Formula  System  Functional  Remark  Core-level O 1s binding energy (from the vacuum level of the adsorbate-free surface, calibrated to one measured line) [eV]  Core-level O 1s binding-energy shift (relative to the substrate's own line) [eV]
hydroxylated m-HfO2(001) at a bridging OH coverage of 7.6 nm⁻²  surface O atom (bonded to 2 Hf; accepting an H bond from N; 0.1 Å below the adsorbate-free surface's top heavy atom) beside reacted Zr(NMe2)4 (turned into C8H26N4Zr (with H2 from the slab, on O)), coverage 0.95 per nm²  PBEsol ΔSCF on r2SCAN+rVV10 geometries  its lab check passed, but had no case like this; other products may be lower  534.34  -1.07